amorphous SiO₂ with 4.1 OH/nm², reaction [C4H10O2Si]H* + Ru(EtCp)2 → [C4H10O2Si]Ru(EtCp)* + EtCpH (Ru(EtCp)2 = bis(ethylcyclopentadienyl)ruthenium) at a full inhibitor layer of butyltrihydroxysilane (bound by Si(nBu)(OH)3 + H* → SiC4H11O2* + H2O; 2.8 per nm²), less one molecule per cell,, 1.45 nm² cell
functional: r2SCAN+rVV10
remark: an unconfirmed saddle; one patch of a glass that a learned potential made; the slab has a lower form
reacting H-C distance at the transition state: 1.37 Å
reacting Ru-O distance at the transition state: 2.21 Å
reacting O-H distance at the transition state: 1.22 Å
reacting Ru-C distance at the transition state (shortest of 5): 2.25 Å
reacting Ru-C distance at the transition state (longest of 5): 3.06 Å

amorphous Si3N4 with 4.3 NH2 and 4.3 NH per nm², reaction N-H* + Ru(C6H6)(chd) → N-Ru(C6H6)(chd·H)* (Ru(C6H6)(chd) = (benzene)(1,3-cyclohexadiene)ruthenium) at a full inhibitor layer of acetic acid (bound by AcOH + NH2* → C2H3O2* + NH3; 4.3 per nm²), less one molecule per cell,, 1.16 nm² cell
functional: r2SCAN+rVV10
remark: a spectator ligand has slipped on or left its metal; one patch of a glass that a learned potential made; the slab has a lower form
reacting H-C distance at the transition state: 2.49 Å
reacting Ru-N distance at the transition state: 2.12 Å
reacting N-H distance at the transition state: 1.49 Å
reacting Ru-C distance at the transition state: 2.16 Å

amorphous TiO2 with 4.1 OH per nm², reaction O-H* + Ru(tmm)(CO)3 → O-Ru(CO)3(tmm·H)* (Ru(tmm)(CO)3 = tricarbonyl(trimethylenemethane)ruthenium) at a full inhibitor layer of 3-hexyne (bound by hexyne + H* → C6H11*; 2.7 per nm²), 1.46 nm² cell
functional: r2SCAN+rVV10
remark: one patch of a glass that a learned potential made
reacting H-C distance at the transition state: 1.52 Å
reacting Ru-O distance at the transition state: 2.23 Å
reacting O-H distance at the transition state: 1.12 Å
reacting Ru-C distance at the transition state: 3.32 Å

amorphous HfO2 with 6.7 OH per nm², reaction O-H* + Ru(tmm)(CO)3 → O-Ru(CO)3(tmm·H)* (Ru(tmm)(CO)3 = tricarbonyl(trimethylenemethane)ruthenium) at a full inhibitor layer of acetic acid (bound by AcOH + OH* → C2H3O2* + H2O; 6.7 per nm²), less one molecule per cell,, 1.19 nm² cell
functional: r2SCAN+rVV10
remark: a surface atom is drawn up, over an unknown barrier; an unconfirmed saddle; one patch of a glass that a learned potential made
reacting H-C distance at the transition state: 1.37 Å
reacting Ru-O distance at the transition state: 2.17 Å
reacting O-H distance at the transition state: 1.23 Å
reacting Ru-C distance at the transition state: 3.25 Å

amorphous Al₂O₃ with 7.2 OH/nm², reaction O-H* + AlMe2(OiPr) → O-AlMe(OiPr)* + CH4 (AlMe2(OiPr) = isopropoxodimethylaluminium) at a full inhibitor layer of (dimethylamino)trimethylsilane (bound by SiMe3(NMe2) + H* → SiC3H9* + C2H7N; 2.7 per nm²), less one molecule per cell,, 1.11 nm² cell
functional: r2SCAN+rVV10
remark: one patch of a glass that a learned potential made; the slab has a lower form
reacting H-C distance at the transition state: 1.42 Å
reacting Al-O distance at the transition state: 2.87 Å
reacting O-H distance at the transition state: 1.22 Å
reacting Al-C distance at the transition state: 2.10 Å

bare Ru(0001), reaction [C6H5N]H* + AlEt3 → [C6H5N]AlEt2* + C2H6 (AlEt3 = triethylaluminium) at a full inhibitor layer of aniline (bound by aniline → C6H6N* + ½ H2; 1.9 per nm²), 1.57 nm² cell
functional: r2SCAN+rVV10
reacting H-C distance at the transition state: 1.46 Å
reacting Al-N distance at the transition state: 1.91 Å
reacting N-H distance at the transition state: 1.34 Å
reacting Al-C distance at the transition state: 2.15 Å

hydroxylated (-111) surface of monoclinic ZrO₂, with 4.5 bridging OH groups per nm², reaction O-H* + Ru(EtCp)2 → O-Ru(EtCp)* + EtCpH (Ru(EtCp)2 = bis(ethylcyclopentadienyl)ruthenium) at a full inhibitor layer of bis(dimethylamino)dimethylsilane (bound by SiMe2(NMe2)2 + H* → SiC4H12N* + C2H7N; 2.3 per nm²), less one molecule per cell,, 1.33 nm² cell
functional: r2SCAN+rVV10
reacting H-C distance at the transition state: 1.37 Å
reacting Ru-O distance at the transition state: 2.26 Å
reacting O-H distance at the transition state: 1.25 Å
reacting Ru-C distance at the transition state (shortest of 5): 2.20 Å
reacting Ru-C distance at the transition state (longest of 5): 2.79 Å